Calculated properties

r2SCAN meta-GGA run on cubic ordered NpAs0.75P0.25 (space group Im-3m) finished: formation energy = -1.03 eV/atom
DFT (PBEsol) run on hexagonal TiRuP (10-10) (space group P-62m), 21.5 Å slab finished: workfunction = 3.93 eV
PBEsol+DMFT run on Co4Cu (space group R-3m) finished: max. long-lived d moment (PM state) = 0.711 μ_B, largest instantaneous d-shell moment m_inst = 1.587 μ_B, quasiparticle mass enhancement = 2.071
PET-MAD-S 1.6 (machine-learned potential) run on monoclinic V6Mo (space group C2/m) finished: bulk modulus K = 144 GPa
r2SCANh run on monoclinic AlB2AsPSb (space group Cm) finished: calculated band gap = 1.05 eV
HSE06 hybrid DFT run on rhombohedral LaAuGa2 (space group R-3m) finished: D(E) averaged from about 0.4 eV below to about 0.4 eV above E_F = 0.372 states/eV per atom
r2SCAN meta-GGA run on CaAu2In (space group P63/mmc), Ga substituting for In, 1 in 8 finished: a-axis lattice constant = 4.715 Å, cell parameter along the c axis = 9.145 Å, average bond length at the dopant site (6 nearest neighbors) = 2.747 Å, change in average atomic volume = -0.926 %
DFT (PBEsol) run on CePdP (space group P63/mmc) finished: formation energy = -1.20 eV/atom
DFT (PBEsol) run on tetragonal Mn2FePdNi2 (space group P4mm) finished: bulk modulus K = 175 GPa
v2-sregTM run on Au12InSi (space group R-3) finished: D(E) averaged from about 0.4 eV below to about 0.4 eV above E_F = 0.268 states/eV per atom
DFT (PBEsol) run on monoclinic La4SnAsS2 (space group P2/m), neutral point defect H_i, relative to the pure elements, supercell of 32 atoms finished: E_f = -0.23 eV
r2SCAN meta-GGA run on triclinic InGaAl4Sb6 (space group P1), neutral point defect Va_Al (site 4 of 4), 24-site supercell finished: mean radial shift ⟨Δr⟩ of the defect's first neighbours (negative if inward) = -0.146 Å, maximum change in position of a host atom = 0.228 Å